Computed values

r²SCAN+rVV10 gives the reaction SiHCl* → SiCl* + H* (decomposition of an adsorbed fragment; the group's H moves to a surface Si atom that is bonded to its site) bridging neighbouring atoms of two dimers in one row (Si and Si) on otherwise adsorbate-free Si(001)-(2×1) (2.36 nm² supercell) (remark: a state with two lone dangling bonds may have a lower, spin-polarized form; its electronic state is in doubt) a H-Si bond length of the newly formed bond in the product of 1.49 Å.